DFT results

At the optB88-vdW//rev-vdW-DF2 level, the transfer of CO from Rh(acac)(CO)<sub>2</sub>* to the surface, forming Rh(acac)(CO)* and CO*, on Rh(100) (acac: acetylacetonate) (remark: this method puts whole depositions too far uphill) shows a reaction energy with each species adsorbed separately of -0.08 eV.

At the HSE06-D3(BJ)//r2SCAN+rVV10 level, the reaction SiH2Cl2(g) → SiH2Cl* + Cl* (dissociative adsorption; SiH2Cl goes to the N atom and Cl to the Al atom) at two bonded surface atoms (bare Al and bare N) on clean AlN(10-10) (1.23 nm² cell) (remark: not checked against measurements; the path is probably at a poor site) shows a reaction energy relative to the separated reactants of -3.81 eV.

At the optB88-vdW//rev-vdW-DF2 level, the reaction Al(CH3CH(CH2)CH3)2(Me-amd)* → Al(CH3CH(CH2)CH3)(Me-amd)* + CH3CH(CH2)CH3* on Al/Cu-terminated θ-CuAl2(101) (Me-amd: N,N'-dimethylacetamidinate) (remark: this method puts whole depositions too far uphill) shows a reaction energy with each species adsorbed separately of -0.18 eV.

According to rev-vdW-DF2, the reaction CH3OH* → CH3* + OH* on Ru(0001) precovered with 1.3 hfac per nm² (1.59 nm² cell, hfac: hexafluoroacetylacetonate) (remark: not checked against measurements) has a reaction energy with each species adsorbed separately of -0.72 eV.

At the RPBE//rev-vdW-DF2 level, the decomposition of chemisorbed or physisorbed SiHCl<sub>3</sub> to surface-bound SiCl<sub>3</sub> and H on Si/Ti-terminated Ti<sub>5</sub>Si<sub>3</sub>(0001) (remark: not checked against measurements; the program warned about an electronic state) shows a reaction energy with each species adsorbed separately of -1.26 eV.

At the optB88-vdW//rev-vdW-DF2 level, splitting of chemisorbed AlH(CH<sub>3</sub>)Cl into adsorbed AlH(CH<sub>3</sub>) and a chlorine adatom on Al-terminated NiAl(100) (remark: this method puts whole depositions too far uphill) shows a reaction energy with each species adsorbed separately of -0.25 eV.

According to r2SCAN+rVV10, the reaction Al-N + HCl → Al-Cl + H-N of one molecule with one Al-N bond in vitreous Al<sub>3</sub>O<sub>3</sub>N (at one 1.97 Å bond picked for a low transition state and for a low product, with the attacked Al bonded to 2 O and 2 N, and the leaving N to 4 Al at angles of 106°, 113° and 117° to the bond) (remark: this method missed its lab check on reaction energies; a learned potential made the glass; other bonds change too; the search is unsure in glasses with a metal; the molecule falls apart with no barrier; includes a lasting rearrangement of the glass) has a reaction energy ΔE referenced to the isolated molecule and the bare glass, negative if favorable of -0.12 eV.

According to optB88-vdW//rev-vdW-DF2, Si<sub>2</sub>H<sub>6</sub>(ads) → 2 SiH<sub>3</sub>(ads) on Mo<sub>3</sub>Si(110) (Si-terminated) with a preadsorbed Br coverage of 7.4 nm⁻² (1.35 nm² surface supercell) (remark: not checked against measurements; the layer rearranges into a higher form than its reference, and a lower one may exist; an adsorbed state may be short-lived) has a reaction energy with each species adsorbed separately of 1.07 eV.

At the HSE06-D3(BJ)//r2SCAN+rVV10 level, the reaction O-H* + O-InMe(dmp)* → (O)2In(dmp)* + CH4 (later ligand exchange; following O-H* + InMe2(dmp) → O-InMe(dmp)* + CH4; the grafted In is bonded to one O and one OH of the surface; dmp = 3-dimethylaminopropyl) on hydroxylated In<sub>2</sub>O<sub>3</sub> (bixbyite) (111), 3.4 bridging OH/nm^2 (surface cell area 1.78 nm²) (remark: not checked against measurements) shows an energy change of reaction to the separated products at the most favorable site identified of 0.67 eV.

According to r2SCAN+rVV10, the reaction Bi (adatom) + Si (top layer) → Bi (top layer) + Si (adatom) (an adatom's exchange into the top layer) on clean Si0.75Ge0.25(001)-2×1, strained to the lattice of Si (−1.0%) (2.36 nm² cell) (remark: not checked against measurements; one random arrangement of the alloy) has an energy of the products relative to the reactants of -0.07 eV and a best-site reaction energy to the product, among the sites sampled of -0.24 eV.

At the rev-vdW-DF2 level, the surface reaction Al(CH<sub>3</sub>)<sub>2</sub>* + ZrI<sub>4</sub>* → Al(CH<sub>3</sub>)<sub>2</sub>I* + ZrI<sub>3</sub>* on Al-terminated D0_23-ZrAl<sub>3</sub>(110) (remark: this method puts whole depositions too far uphill) shows a reaction energy with each species adsorbed separately of 0.30 eV.

At the RPBE//r2SCAN+rVV10 level, the etch step (*Ge)(*GeH)(*Si)SiH + Cl2(g) → (*Ge)(*GeH)SiHCl + *SiCl (Cl2 breaking the Si-Si back bond) on Si0.5Ge0.5(100)-(2×1), with one H on each dimer atom (at the Si that starts bonded to H at 1.49, Si at 2.36, Ge at 2.40 and Ge at 2.45 Å, whose 2.36 Å bond breaks, 1.22 nm² cell) (remark: not checked against measurements; one random arrangement of the alloy) shows a reaction energy from separated reactants to product of -1.41 eV.

At the r2SCAN+rVV10 level, the reaction Ga-O + H2 → Ga-H + H-O of one molecule with one Ga-O bond in vitreous Ga<sub>2</sub>O<sub>3</sub> (lowest value found among bonds of this type) (remark: this method missed its lab check on reaction energies; a learned potential made the glass; the search is unsure in glasses with a metal; reducing the cations instead may be far more favourable; the attacked bond doesn't fully break) shows a reaction energy ΔE referenced to the isolated molecule and the bare glass, negative if favorable of -0.66 eV.

According to optB88-vdW//rev-vdW-DF2, the decomposition of chemisorbed or physisorbed Al(CH<sub>3</sub>)F<sub>2</sub> to surface-bound Al(CH<sub>3</sub>)F and F on Al/Ru-terminated RuAl(110) (remark: this method puts whole depositions too far uphill) has a reaction energy with each species adsorbed separately of 0.59 eV.

At the RPBE//rev-vdW-DF2 level, the reaction CH3CH* → CH3C* + H* on Si/Ti-terminated C54-TiSi2(131) (axes a < b < c) (remark: not checked against measurements) shows a reaction energy with each species adsorbed separately of 0.34 eV.

According to optB88-vdW//rev-vdW-DF2, the reaction star-C4* → CCC* + C* on Al/Co-terminated CoAl(110) (star-C4: three bare carbon atoms around a fourth) (remark: not checked against measurements; the program warned about an electronic state) has a reaction energy with each species adsorbed separately of -1.42 eV.